DFT results

crystal  space group  system  functional  remark  result
CrMgO₇P₂  No. 5  arsenic atom occupying a phosphorus lattice site (As_P), 25% As  vdW-DF  -  total magnetization of the cell 8 μ_B; maximum local spin moment 3.700 μ_B
Zr4CN  I41md  (110) surface, 5.4 Å film  DFT-HSE06  -  density of states within about 0.2 eV of the Fermi energy 0.545 states/eV per atom
CrRh₃  No. 221  ruthenium atom occupying a rhodium lattice site (Ru_Rh), 1 in 24  PET-OMat-S (machine-learned potential)  -  substitutional energy 0.3 eV
BeCrS₇Y₃  No. 173  -  DFT-HSE06  not the ground state  calculated widest gap in the density of states around E_F 1.895 eV; calculated highest occupied to lowest unoccupied eigenvalue gap 1.895 eV; maximum local spin moment 3.020 μ_B
Al₄STe₃  No. 221  -  r2SCAN-L  -  V/N 23 Å³/atom
AgAuIn2Te8  P-1  -  OFR2  -  density of states within about 0.4 eV of the Fermi energy 0.421 states/eV per atom
Ca2RuH6  Fm-3m  (111) surface, 8.2 Å film  r2SCAN+D3(BJ)-ATM  -  E_surf 0.7 J m⁻²
Cd₂MgO₆Zn₃  No. 8  -  CAM-B3LYP  -  calculated VBM–CBM gap 5.4 eV